First-principles data

formula; space group; case; method; remark; E_vac − EF [eV]
Ca2FeO3Br; P4/nmm; sheet, 1 layer; DFT-LDA; not the ground state; 5.6
TiV₂C₂; -; thin (112̄0)-oriented layer, approximately 7 Å thick, indexed in the unit cell of the ordered structure; DFT (PBEsol); -; 3.7
LaGa₂Al₄; Cmmm, no. 65; (100) face, 4.2 Å thick layer; r2SCAN meta-GGA; -; 4.0
CrRh₂; Cmcm, no. 63; (010) face, 13.7 Å thick layer; DFT-LDA; -; 5.3
YSc₂Sb₃; I4/mmm, no. 139; (100) face, 8.4 Å thick layer; DFT-LDA; -; 4.1
K₅CuSb₂; R3̄m, no. 166; (101̄0) face, 8.5 Å thick layer; r2SCAN meta-GGA; -; 2.5
FeRh₂Co; I4̄m2, no. 119; (100) face, 3.6 Å thick layer; BLYP; -; 4.1
VAgAl₂; P4/mmm, no. 123; (110) face, 3.9 Å thick layer; DFT (PBEsol); -; 4.3
MoRu₃Al₂; P4/mmm, no. 123; (110) face, 4.2 Å thick layer; DFT-LDA; -; 4.8
Zr₂Sn; I4/mmm, no. 139; (100) face, 9.3 Å thick layer; r2SCAN meta-GGA; -; 3.8
RuPt₃; P4/mmm, no. 123; (110) face, 9.7 Å thick layer; HSE06 hybrid DFT; -; 5.5
VIrAl₂; Fm3̄m, no. 225; (110) face, 8.5 Å thick layer; DFT-LDA; -; 4.8